DFT results

1. double perovskite barium indium tantalate: r2SCAN meta-GGA rms displacement along one axis (O, 0 K) 6.1 pm, rms displacement along one axis (O, 300 K) 9.3 pm, rms displacement along one axis (In, 0 K) 3.0 pm, rms displacement along one axis (In, 300 K) 5.4 pm, rms displacement along one axis (Ba, 0 K) 3.6 pm, rms displacement along one axis (Ba, 300 K) 8.0 pm
2. 2H-molybdenum diselenide: r2SCAN meta-GGA rms displacement along one axis (Se, 0 K) 3.7 pm, rms displacement along one axis (Se, 300 K) 7.9 pm, rms displacement along one axis (Mo, 0 K) 3.2 pm, rms displacement along one axis (Mo, 300 K) 7.1 pm
3. fluorite calcium fluoride: r2SCAN meta-GGA rms displacement along one axis (F, 0 K) 6.0 pm, rms displacement along one axis (F, 300 K) 9.0 pm, rms displacement along one axis (Ca, 0 K) 4.6 pm, rms displacement along one axis (Ca, 300 K) 7.8 pm
4. YBi(PO₄)₂ (#119): r2SCAN meta-GGA rms displacement along one axis (O, 0 K) 5.8 pm, rms displacement along one axis (O, 300 K) 9.0 pm, rms displacement along one axis (P, 0 K) 3.9 pm, rms displacement along one axis (P, 300 K) 6.6 pm, rms displacement along one axis (Y, 0 K) 3.5 pm, rms displacement along one axis (Y, 300 K) 6.9 pm
5. Al₁₁O₁₅N (#1): r2SCAN meta-GGA rms displacement along one axis (N, 0 K) 4.6 pm, rms displacement along one axis (N, 300 K) 5.6 pm, rms displacement along one axis (O, 0 K) 4.8 pm, rms displacement along one axis (O, 300 K) 6.1 pm, rms displacement along one axis (Al, 0 K) 4.1 pm, rms displacement along one axis (Al, 300 K) 5.6 pm
6. SrCaZnAs₂ (#36): r2SCAN meta-GGA rms displacement along one axis (Sr, 0 K) 4.6 pm, rms displacement along one axis (Sr, 300 K) 11.0 pm
7. iron trialuminide (#136): r2SCAN meta-GGA rms displacement along one axis (Al, 0 K) 5.2 pm, rms displacement along one axis (Al, 300 K) 8.2 pm, rms displacement along one axis (Fe, 0 K) 3.6 pm, rms displacement along one axis (Fe, 300 K) 5.7 pm
8. Hf₃SnO₈ (#3): r2SCAN meta-GGA rms displacement along one axis (O, 0 K) 5.3 pm, rms displacement along one axis (O, 300 K) 7.6 pm, rms displacement along one axis (Sn, 0 K) 3.0 pm, rms displacement along one axis (Sn, 300 K) 5.9 pm, rms displacement along one axis (Hf, 0 K) 2.8 pm, rms displacement along one axis (Hf, 300 K) 6.3 pm
9. chalcopyrite AIS (#122): r2SCAN meta-GGA rms displacement along one axis (S, 0 K) 5.5 pm, rms displacement along one axis (S, 300 K) 13.0 pm, rms displacement along one axis (Ag, 0 K) 5.8 pm, rms displacement along one axis (Ag, 300 K) 19.3 pm, rms displacement along one axis (In, 0 K) 4.3 pm, rms displacement along one axis (In, 300 K) 12.3 pm
10. orthorhombic barium disilicate: r2SCAN meta-GGA rms displacement along one axis (O, 0 K) 6.1 pm, rms displacement along one axis (O, 300 K) 10.7 pm, rms displacement along one axis (Si, 0 K) 4.3 pm, rms displacement along one axis (Si, 300 K) 8.0 pm, rms displacement along one axis (Ba, 0 K) 3.9 pm, rms displacement along one axis (Ba, 300 K) 9.9 pm
11. karrooite (magnesium dititanate) (#63): r2SCAN meta-GGA rms displacement along one axis (O, 0 K) 5.5 pm, rms displacement along one axis (O, 300 K) 7.8 pm, rms displacement along one axis (Mg, 0 K) 4.9 pm, rms displacement along one axis (Mg, 300 K) 7.1 pm, rms displacement along one axis (Ti, 0 K) 3.8 pm, rms displacement along one axis (Ti, 300 K) 6.3 pm
12. AgIn₅Te₄Se₄ (#111): r2SCAN meta-GGA (remark: By 300 K the gap moves by over half of itself, which is too much for a theory of second order) rms displacement along one axis (Se, 0 K) 4.6 pm, rms displacement along one axis (Se, 300 K) 12.4 pm, rms displacement along one axis (Ag, 0 K) 5.3 pm, rms displacement along one axis (Ag, 300 K) 17.4 pm, rms displacement along one axis (In, 0 K) 4.4 pm, rms displacement along one axis (In, 300 K) 12.9 pm
13. Na₃AlP₂ (#72): r2SCAN meta-GGA rms displacement along one axis (Na, 0 K) 7.8 pm, rms displacement along one axis (Na, 300 K) 16.9 pm, rms displacement along one axis (Al, 0 K) 5.3 pm, rms displacement along one axis (Al, 300 K) 9.9 pm, rms displacement along one axis (P, 0 K) 5.5 pm, rms displacement along one axis (P, 300 K) 10.7 pm
14. Pb₃ZrTi₂O₉ (#8): r2SCAN meta-GGA rms displacement along one axis (O, 0 K) 6.1 pm, rms displacement along one axis (O, 300 K) 9.7 pm, rms displacement along one axis (Ti, 0 K) 3.9 pm, rms displacement along one axis (Ti, 300 K) 7.1 pm, rms displacement along one axis (Zr, 0 K) 3.3 pm, rms displacement along one axis (Zr, 300 K) 6.7 pm
15. zincblende GeSi: r2SCAN meta-GGA rms displacement along one axis (Si, 0 K) 4.8 pm, rms displacement along one axis (Si, 300 K) 8.0 pm, rms displacement along one axis (Ge, 0 K) 4.0 pm, rms displacement along one axis (Ge, 300 K) 7.9 pm
16. CdGaSbTe (R3m): r2SCAN meta-GGA rms displacement along one axis (Te, 0 K) 4.2 pm, rms displacement along one axis (Te, 300 K) 12.8 pm
17. Ga₈As₇P (#216): r2SCAN meta-GGA rms displacement along one axis (P, 0 K) 4.7 pm, rms displacement along one axis (P, 300 K) 8.1 pm, rms displacement along one axis (Ga, 0 K) 4.3 pm, rms displacement along one axis (Ga, 300 K) 9.0 pm, rms displacement along one axis (As, 0 K) 4.0 pm, rms displacement along one axis (As, 300 K) 8.3 pm
18. iridium pernitride (#14): r2SCAN meta-GGA rms displacement along one axis (N, 0 K) 4.4 pm, rms displacement along one axis (N, 300 K) 5.1 pm, rms displacement along one axis (Ir, 0 K) 2.1 pm, rms displacement along one axis (Ir, 300 K) 3.6 pm
19. BaSi6ON8 (Imm2): r2SCAN meta-GGA rms displacement along one axis (Ba, 0 K) 4.2 pm, rms displacement along one axis (Ba, 300 K) 10.5 pm
20. Zn4TeSe3 (P-43m): r2SCAN meta-GGA rms displacement along one axis (Zn, 0 K) 4.9 pm, rms displacement along one axis (Zn, 300 K) 11.5 pm, rms displacement along one axis (Se, 0 K) 4.2 pm, rms displacement along one axis (Se, 300 K) 9.8 pm, rms displacement along one axis (Te, 0 K) 3.8 pm, rms displacement along one axis (Te, 300 K) 9.7 pm
21. chalcopyrite InAlAs₂: r2SCAN meta-GGA rms displacement along one axis (Al, 0 K) 5.2 pm, rms displacement along one axis (Al, 300 K) 9.5 pm, rms displacement along one axis (As, 0 K) 4.1 pm, rms displacement along one axis (As, 300 K) 9.2 pm, rms displacement along one axis (In, 0 K) 4.1 pm, rms displacement along one axis (In, 300 K) 10.3 pm
22. cadmium sulphide (#186): r2SCAN meta-GGA rms displacement along one axis (S, 0 K) 5.4 pm, rms displacement along one axis (S, 300 K) 12.5 pm, rms displacement along one axis (Cd, 0 K) 4.7 pm, rms displacement along one axis (Cd, 300 K) 14.0 pm
23. Cu₂ZnSiSeS₃ (#8): r2SCAN meta-GGA rms displacement along one axis (Zn, 0 K) 4.9 pm, rms displacement along one axis (Zn, 300 K) 10.7 pm, rms displacement along one axis (Se, 0 K) 4.1 pm, rms displacement along one axis (Se, 300 K) 8.9 pm
24. MgCdZn₂Te₄ (#121): r2SCAN meta-GGA rms displacement along one axis (Te, 0 K) 4.1 pm, rms displacement along one axis (Te, 300 K) 11.4 pm